crystal & case & theory & remark & shortest edge length of the pseudo-cubic unit cell [Å] & length of the middle pseudocubic axis [Å] & maximum pseudocubic lattice parameter [Å] \\
\hline
vacancy-compensated Y-doped ZrO2 (monoclinic, P21/c) with 6.25% Y on cation sites and 1.56% vacancies on O sites & clamped to the polar phase's (001) plane at -2% biaxial strain, in its own lowest orientation, one quasi-random Zr30Y2O63 cell & DFT-LDA & not checked against measurements & 4.931 & 5.116 & 5.352 \\